Compound; Case; Method; Remark; Result
Mo(110) (clean surface); ordered monolayer of the thiol C11H22S (R-SH → RS* + ½ H2, R = undec-10-enyl); BEEF-vdW on rev-vdW-DF2 geometries; "not checked against measurements; a small difference, which magnifies errors"; "grafting energy per additional molecule between grafting densities of 3.58 and 4.09 nm⁻² (negative = favourable) -2.3 eV; grafting energy per additional molecule between grafting densities of 4.09 and 4.77 nm⁻² (negative = favourable) -2.7 eV"
AlN (aluminum nitride); substitutional Mo impurity at the Al site, orientation-averaged, defect charge +1, spin moment 2 μ_B, concentration 1·10²⁰ cm⁻³, neglecting scattering by free electrons and holes; r²SCAN + T-matrix and Boltzmann transport; "this method missed its lab check on dopants that give free carriers; the defect's scattering is probably a little low; leaves out scattering by the defect's spin or reorientation"; "relative decrease in lattice thermal conductivity κ_L at room temperature 61 %; increase in thermal resistivity at room temperature 4.6 m K/kW"
amorphous HfO2 with 6.7 OH/nm²; "reaction O-[C4H12NSi]* + HfCp(NMe2)3 → O-Hf(C5H5)(NMe2)2* + [C4H12NSi]NMe2 (HfCp(NMe2)3 = (cyclopentadienyl)tris(dimethylamido)hafnium) at a full inhibitor layer of bis(dimethylamino)dimethylsilane (bound by SiMe2(NMe2)2 + H* → SiC4H12N* + C2H7N; 1.7 per nm²), less one molecule per cell,, 10 Pa gas pressure, 1.19 nm² cell"; transition-state theory on ωB97M-V//r²SCAN+rVV10; "not checked against measurements; from a constrained structure, not a true saddle; one patch of a glass that a learned potential made; with estimated vibrations"; "log10 of the net rate per site in s⁻¹ at 150 °C, for this reaction in the absence of competing ones -15.7; log10 of the net rate per site in s⁻¹ at 250 °C, for this reaction in the absence of competing ones -12.0; log10 of the net rate per site in s⁻¹ at 350 °C, for this reaction in the absence of competing ones -11.2"
polar orthorhombic Hf0.5Zr0.5O2 (space group 29) with a cation-site Ti fraction of 6.25%; film constrained in plane to the (111) net of the polar phase, biaxially strained by -1%, own lowest-energy orientation, alloy modeled by one Hf15Zr15Ti2O64 SQS; r²SCAN; not checked against measurements; calculated bandgap (counting any defect levels) 3.42 eV